When Nb5V (100) [No. 12] (14.5 Å thick) is calculated with HSE06 (remark: doubtful: it includes the strain energy of another functional's geometry), the surface formation energy is 2.18 J/m2.